Simulation summary

* clean (111) facet of Cu, dicarbonyl(cyclopentadienyl)cobalt adsorbed on a full inhibitor layer of aniline (bound by aniline → C6H6N* + ½ H2; 5.4 per nm²), 10 Pa gas pressure, 1.48 nm² cell: transition-state theory on r2SCAN+rVV10 (remark: not checked against measurements; with estimated vibrations) log10 of the equilibrium fractional coverage of the molecular (non-dissociated) precursor state at 250 °C, ignoring its reactions -10.0
* amorphous Si$_3$N$_4$ surface with 4.3 NH$_2$ nm⁻² and 4.3 NH nm⁻², tris(methylcyclopentadienyl)yttrium adsorbed, 10 Pa gas pressure, 1.16 nm² cell: transition-state theory on HSE06-D3(BJ)//r2SCAN+rVV10 (remark: not checked against measurements; one patch of a glass that a learned potential made; the reference surface relaxed to a lower form; the slab has a lower form) log10 of the equilibrium fractional coverage of the molecular (non-dissociated) precursor state at 250 °C, ignoring its reactions -1.0
* clean (110) facet of W, tris(tert-butoxy)(hydroxy)silane adsorbed on a full inhibitor layer of butanethiol (bound by BuSH → C4H9S* + ½ H2; 6.1 per nm²), less one molecule per cell,, 10 Pa gas pressure, 1.48 nm² cell: transition-state theory on r2SCAN+rVV10 (remark: not checked against measurements; the reference layer relaxed to a lower form; with estimated vibrations) log10 of the equilibrium fractional coverage of the molecular (non-dissociated) precursor state at 250 °C, ignoring its reactions -9.4
* clean (0001) facet of Ru, bis(cyclopentadienyl)dimethylhafnium adsorbed on a full inhibitor layer of trimethoxy(propyl)silane (bound by Si(nPr)(OMe)3 → SiC6H15O3* + ½ H2; 1.9 per nm²), less one molecule per cell,, 10 Pa gas pressure, 1.57 nm² cell: transition-state theory on optB88-vdW//r2SCAN+rVV10 (remark: not checked against measurements; with estimated vibrations) log10 of the equilibrium fractional coverage of the molecular (non-dissociated) precursor state at 250 °C, ignoring its reactions -1.1